PBEsol+U gives tetragonal copper bismuth oxide (P4/ncc, No. 130) a highest polar longitudinal frequency of 547 cm-1. r²SCAN gives rhombohedral AlScCO (R-3m, No. 166) a highest polar longitudinal frequency of 785 cm-1. r²SCAN predicts that wadsleyite (magnesium orthosilicate) has a highest polar longitudinal frequency of 1042 cm-1. r²SCAN gives cubic platinum disulfide (Fd-3m, No. 227) a highest polar longitudinal frequency of 330 cm-1. r2SCAN and r2SCAN+rVV10 gives BiAlTeCl4 (I-4) a highest polar longitudinal frequency of 529 cm-1. r2SCAN and r2SCAN+rVV10 predicts that orthorhombic HgBaS₂ (Pmc2₁, No. 26) has a highest polar longitudinal frequency of 363 cm-1. r2SCAN+U and HSE06 predicts that monoclinic NiYF₅ (C2/c, No. 15) has a highest polar longitudinal frequency of 639 cm-1. r²SCAN predicts that chopinite magnesium phosphate (P2₁/c, No. 14) has a highest polar longitudinal frequency of 1187 cm-1.